Formula & Space group & Method & Result \\
\hline
BaSn2O3 & C2/c & DFT (r2SCAN) & mean distance from Sn to its 3 nearest neighbours 2.082 Å \\
SnPbCdO2Cl2 & Cm & r2SCAN+rVV10 & mean distance from Sn to its 3 nearest neighbours 2.192 Å; mean distance from Pb to its 3 nearest neighbours 2.342 Å \\
ordered Sn0.5Ge0.5O & P21 & hybrid DFT (HSE06) & mean distance from Sn to its 3 nearest neighbours 2.180 Å; mean distance from Ge to its 3 nearest neighbours 1.930 Å \\
Sn3S2I2 & C2/m & DFT (r2SCAN) & mean distance from Sn to its 3 nearest neighbours 2.839 Å \\
CdSn2O2Br2 & C2/m & r2SCAN+rVV10 & mean distance from Sn to its 3 nearest neighbours 2.220 Å \\
SnPbGe4S2Te4 & Cm & DFT-PBEsol & mean distance from Sn to its 3 nearest neighbours 2.711 Å; mean distance from Pb to its 3 nearest neighbours 2.839 Å \\
Ca3Sn2GeTe6 & P1 & DFT-PBEsol & mean distance from Sn to its 3 nearest neighbours 3.083 Å \\